Simulation summary

Be₂Mn (P6₃/mmc) was studied in r²SCAN, where its bulk modulus B0 equals 104 GPa. GaV₃C₂ (P6₃/mmc) was studied in GGA-PBEsol, where its bulk modulus B0 equals 219 GPa. OsSi₂ (Cmce) was studied in r²SCAN, where its bulk modulus B0 equals 221 GPa. Fe4Ni (C2/m) was studied in GGA-PBEsol, where its bulk modulus B0 equals 211 GPa. In experiments on Fe0.8Ni0.2 (alloy, ε (hcp), P63/mmc), the bulk modulus is 171.8 GPa (high-pressure phase, extrapolated to zero pressure, diamond-anvil XRD). Within r2SCAN+U, pyroxmangite (MnSiO3) (P-1) is found to have a bulk modulus B0 of 99 GPa. When MnSiO3 (clinopyroxene P21/c) is measured, the bulk modulus is 102 GPa. Within r2SCAN+U, MnZnMg₁₄O₁₆ (P4/mmm) is found to have a bulk modulus B0 of 167 GPa. SnAu₂Pd₅ (I4/mmm) was studied in r²SCAN, where its bulk modulus B0 equals 168 GPa. Within r²SCAN, Rh₂Co (Cm) is found to have a bulk modulus B0 of 242 GPa. Within r²SCAN, Co3Ni2 (R-3m) is found to have a bulk modulus B0 of 218 GPa. Within r²SCAN, LiLa2OsO6 (P21/c) is found to have a bulk modulus B0 of 106 GPa. Ga₂Co₃V₃ (Pn3̄m) was studied in GGA-PBEsol, where its bulk modulus B0 equals 215 GPa. Fe₂LiNaSi₄O₁₂ (C2) was studied in r2SCAN+U, where its bulk modulus B0 equals 118 GPa. Within r²SCAN, Pt₂CoTi (P4/mmm) is found to have a bulk modulus B0 of 228 GPa. Within r²SCAN, Cr3PdN (P-4m2) is found to have a bulk modulus B0 of 148 GPa. Within r²SCAN, Nowotny–Juza CdLiAs is found to have a bulk modulus B0 of 52 GPa. Ga₃IrTm₂ (P6₃/mmc) was studied in r²SCAN, where its bulk modulus B0 equals 101 GPa.